DFT results

We ran r2SCAN on the barium zinc tin selenide BaZnSn2Se6 in No. 1 and found that its formation energy is -0.9 eV atom⁻¹.

When Li2BaSiSe4 in Ama2 is calculated with HSEsol, the formation energy is -1.4 eV atom⁻¹.

We ran r²SCAN+U on the strontium manganese oxide Sr4Mn2O7 in No. 38 and found that its formation energy is -2.7 eV atom⁻¹.

We ran r²SCAN0 on the sodium calcium aluminum fluoride Na2Ca3Al2F14 in No. 199 and found that its formation energy is -4.0 eV atom⁻¹.